Crystal & Theory & Remark & Result \\
\hline
Al0.9375Ga0.0625P/In0.25Ga0.75As on GaAs(110) & HSE06 + spin-orbit coupling & - & conduction band discontinuity ΔE_c (positive if higher in In0.25Ga0.75As) -0.048 eV; valence band discontinuity ΔE_v (positive if higher in Al0.9375Ga0.0625P) -1.010 eV; calculated band gap E_g of Al0.9375Ga0.0625P 2.034 eV; calculated band gap E_g of In0.25Ga0.75As 0.976 eV \\
interface of GaAs with In0.4375Ga0.5625As0.0625P0.9375, strained to GaAs (001) & HSE06 + spin-orbit coupling & - & conduction band discontinuity ΔE_c (positive if higher in In0.4375Ga0.5625As0.0625P0.9375) 0.162 eV; valence band discontinuity ΔE_v (positive if higher in GaAs) 0.416 eV; calculated band gap E_g of GaAs 1.304 eV; calculated band gap E_g of In0.4375Ga0.5625As0.0625P0.9375 1.881 eV \\
interface of LaxY1−xScO3 (x = 0.5) with CaSnO3, strained to CaSnO3 (001) & a dielectric-dependent hybrid + spin-orbit coupling & this method failed a lab check: barrier for electrons & conduction band discontinuity ΔE_c (positive if higher in CaSnO3) -2.235 eV \\
interface of InxGa1−xAs (x = 0.875) with InP, strained to InP (110) & HSE06 + spin-orbit coupling & - & conduction band discontinuity ΔE_c (positive if higher in InP) 0.389 eV; valence band discontinuity ΔE_v (positive if higher in In0.875Ga0.125As) 0.585 eV; calculated band gap E_g of In0.875Ga0.125As 0.410 eV; calculated band gap E_g of InP 1.384 eV \\